ωB97M-V/C-PCM//B3LYP-D4 run on HF-induced Si–O bond scission in Si(CH3)(OH)2–OSiH3 (low-k OSG cluster model) in water, 1 extra explicit H2O, 1 M etchant, associative mechanism (remark: this method missed its lab check) finished: G(reactant complex) − G(separated reactants) at 25 °C = 22.0 kJ mol⁻¹, Gibbs free energy of the first transition state (Si-F bond formation and 2 H transfers) relative to the separated reactants at 25 °C = 92.9 kJ mol⁻¹, ΔG of the adduct intermediate with respect to the separate reactants at 25 °C = 61.5 kJ mol⁻¹, ΔG(TS2, Si–O cleavage + 2 H transfers) vs. separated reactants at 25 °C = 83.7 kJ mol⁻¹, ΔG of the product complex vs. separated reactants (25 °C) = 7.0 kJ mol⁻¹
DFT-r2SCAN run on orthorhombic NiSi (space group Pnma, #62), As_Si-H_i pair, MnP-structured host, 96-site supercell, separation 3.39 Å, disjoint first-neighbour shells, local environment of H: 3 Ni, 2 Si finished: shortest H-Ni interatomic distance = 1.67 Å
LAK on r2SCAN geometries run on amorphous oxide of Ga and Zn in the atomic ratio 1:5, O atom (bonded to 4 Zn; 3.28 Å from the defect) at an O vacancy holding one H (charge +1; as H on metal; the missing O was bonded to 1 Ga and 2 Zn; nearest metals Ga at 1.8 Å, Zn at 1.9 Å, Zn at 2.4 Å, Zn at 3.3 Å and Zn at 3.6 Å) (remark: such values missed their lab check; a learned potential made the glass) finished: ¹⁷O quadrupole coupling constant (C_Q) = 2.58 MHz
DD-r2SCAN run on wurtzite GaN, calcium at the gallium position complexed with phosphorus at the nitrogen position, spin state with total moment 1 μB for defect charge 0 and 0 μB for defect charge -1 (remark: the pair isn't bound at some charges; such barriers missed their lab check, and real ones can be far lower) finished: classical electron-capture energy barrier from the crossing of the configuration-coordinate curves, initial charge 0 = 1.34 eV, Marcus-theory energy barrier to electron capture, initial charge 0 = 1.43 eV, Marcus hole-capture barrier, q = -1 = 0.28 eV